According to rVV10, W2MoReS8 (space group P3m1) has a volume of 19 Å³/atom.